First-principles data

| Formula | Case | Method | Remark | Result |
|---|---|---|---|---|
| amorphous oxide of In and Ga in the atomic ratio 1:2 | Ga atom (bonded to 5 O at 1.88 to 2.02 Å) (the lower in coupling of 2 such), defect-free, quenched sample 5 | HSE06 on r2SCAN geometries | such values missed their lab check; a learned potential made the glass | C_Q(⁷¹Ga) -11.0 MHz |
| Ga2O3 in the amorphous phase | Ga atom (bonded to 5 O at 1.86 to 1.97 Å), defect-free, quenched sample 8 | HSE06 on r2SCAN geometries | such values missed their lab check; a learned potential made the glass | C_Q(⁷¹Ga) -18.8 MHz |
| intermediate of the gas-phase ligand exchange Ni(tmeda)Cl2 + AlI3 → Ni(tmeda)ClI + AlClI2 | triplet, with both the old and the new bonds; tmeda: tetramethylethylenediamine | ωB97X-D3(BJ) | - | entropy with respect to the infinitely separated reactants (298 K, 1 bar) -191.3 J/(mol K); Σq_Hirshfeld (atoms of reactant 1) 0.17 e; net spin population on the first reactant fragment 1.93 |
| oxygen interstitial near the heterointerface of an amorphous ZrO2 film on amorphous Al2O3 | 5.1 Å into the amorphous Al2O3 from interface 2, bonded to 2 O at charge +2, bonded to 3 Al at charge -2 | HSE06 | one site in one model; a metastable level; its depth differs with its charge; this method missed its lab check; includes rebonding | ΔQ = (Σ m_i ΔR_i²)^½ between charge states +2 and +1 10.3 amu^½ Å |
| abstraction Si(OCH3)4(g) + O(g) → Si(OCH2)(OCH3)3(g) + OH(g) | - | ωB97M-V//ωB97X-D3(BJ) | - | heat of reaction ΔH at 298 K -25.6 kJ/mol; ΔG_rxn (100 °C, 1 bar) -40.2 kJ/mol; ΔG_rxn (200 °C, 1 bar) -44.7 kJ/mol; ΔG_rxn (300 °C, 1 bar) -49.4 kJ/mol; ΔG_rxn (400 °C, 1 bar) -54.3 kJ/mol |
| ZrO2:Sn (Pca2₁, Sn on 6.25% of cation sites) | (001) film at 0% biaxial strain, one quasi-random Zr30Sn2O64 cell, uniform polarization reversal through the tetragonal structure | LDA | not checked against measurements | polarisation switching barrier 38.3 meV per formula unit; reaction energy of polarization switching, E_final − E_initial, without dopant rearrangement 0.8 meV per formula unit; spontaneous polarization P_s (half the switched charge along c) 54.9 μC/cm2 |
| monoclinic hafnium dioxide | Si_Hf–Sc_Hf pair, charge -2, spin 1/2, about C1 symmetry, nucleus: O with 3 Hf at 2.07 to 2.13 Å, 2.8 Å from the atom with the most spin | r2SCAN on HSE06 geometries | - | quadrupolar coupling constant χ of oxygen-17 0.97 MHz; Voronoi atomic spin population ρ 0.048 electrons |
| SiF3(SiH2PH2) + H2O → SiF3(OH) + SiH3(PH2) (in water) | undissociated molecules at 1 mol/L in pure water, no explicit solvent | LC-ωPBE-D3(BJ)/SMD//B3LYP-D4 | checked against only a few measurements | ΔG_rxn at 25 °C -105.0 kJ/mol |